Simulation summary

| Formula | Space group | System | Theory | Isotopically pure mean κL at 300 K (HSE06, BTE) [W/(m·K)] | Relative weight of the four-phonon channel in the scattering of phonons that carry heat, from HSE06-based Boltzmann transport at 300 K [%] | HSE06 BTE mean free path Λ50 at 50% thermal conductivity accumulation at 300 K [nm] |
|---|---|---|---|---|---|---|
| Cu2Ta4O11 | C2/c | temperature: 300 | HSE | 2.70 | 14.1 | 8.0 |